Calculated properties

formula  case  functional  remark  energy of the heaped or upright form less the flat-lying form [eV]
In_3/O-TiN(111) (full O layer on the next N sites)  unreacted with the surface  GGA-PBEsol  the same calculation in r2SCAN+rVV10 missed its lab check; an idealized termination  1.06